DFT (r2SCAN) run on Sc3Ni4Sn4 in Immm finished: DOS at EF = 0.57 per eV per atom